Simulation summary

Within r2SCAN meta-GGA, monoclinic AlGaNb2O8 (space group Cm) is found to have a mean distance between the Nb site and its first-shell neighbors of 1.932 angstrom.